First-principles data

r2SCAN+rVV10 with HSE06 band edges gives the Si(110)/CuBr(110) heterojunction (remark: this method missed its lab check) a valence band offset ΔE$_v$ (positive if lower in CuBr) of 0.13 eV and a conduction band offset ΔE$_c$ (positive if lower in CuBr) of -0.94 eV.
r2SCAN+rVV10 gives Ga$_2$Te$_5$(101) grown on CaCN$_2$(11$\bar{2}$0) a work of separation per unit area of 0.47 J/m^2, a minimum interfacial distance of 1.96 Å and an interfacial dipole energy of 1.26 eV.